Formula, System, Theory, Remark, Result
Hf2Si2O5N2 glass, "reaction Hf-N + HF → Hf-F + H-N of one molecule with one Hf-N bond, at one 2.12 Å bond picked for a low product, with the attacked Hf bonded to 3 N and 3 O, and the leaving N to 2 Si and 1 Hf at angles of 121° and 123° to the bond, before the molecule comes", r²SCAN+rVV10, a learned potential made the glass, net Bader charge of the hafnium atom under attack 2.49 e; atoms-in-molecules (AIM) net charge of the leaving nitrogen -2.18 e
HfAl2O5 glass, "reaction Hf-O + H2O → Hf-OH + H-O of one molecule with one Hf-O bond, at one 2 Å bond picked as typical, with the attacked Hf bonded to 7 O, and the leaving O to 1 Al and 2 Hf at angles of 103° and 121° to the bond, at the transition state", r²SCAN+rVV10, a learned potential made the glass; other bonds change too; the attacked bond doesn't fully break, net Bader charge of the hafnium atom under attack 2.62 e; atoms-in-molecules (AIM) net charge of the leaving oxygen -1.43 e; partial charge (Bader) on the molecule's O -1.32 e; atoms-in-molecules (AIM) net charge of the transferred hydrogen 0.66 e
HfO2 glass, "reaction Hf-O + H2 → Hf-H + H-O of one molecule with one Hf-O bond, at one 2 Å bond picked as typical, with the attacked Hf bonded to 5 O, and the leaving O to 4 Hf at angles of 102°, 108° and 123° to the bond, at the transition state", r²SCAN+rVV10, a learned potential made the glass; other bonds change too; the attacked bond doesn't fully break; a higher saddle may lie on the way, net Bader charge of the hafnium atom under attack 2.53 e; atoms-in-molecules (AIM) net charge of the leaving oxygen -1.32 e; Bader charge of the molecule's attacking hydrogen -0.57 e; atoms-in-molecules (AIM) net charge of the transferred hydrogen 0.62 e